Calculated properties

ordered W0.5Mo0.5 (space group Cmmm, No. 65), +2.4% biaxial strain in the (100) plane, other dimensions held
functional: DFT-r2SCAN
lowest optical phonon at the zone centre (negative if imaginary): 130.7 cm⁻¹

Ti2V2Si3Ge (space group Pmmm)
functional: PET-OMat-S (machine-learned potential)
lowest optical phonon at the zone centre (negative if imaginary): 22.51 cm⁻¹

Ag1 Au1 O1 (space group P4/mmm, No. 123), at 2.5 GPa
functional: revPBE+D3(BJ)
lowest optical phonon at the zone centre (negative if imaginary): -25.42 cm⁻¹

zirconium disulphide (ZrS2), ultrathin sheet, on the lattice of SnS2
functional: PET-MAD-S 1.6 (machine-learned potential)
lowest optical phonon at the zone centre (negative if imaginary): 168.1 cm⁻¹